First-principles data

Calculations on HgAu$_2$S$_2$ [#12] with hybrid DFT (HSE06) yield a calculated band gap of the monolayer of 3.84 eV.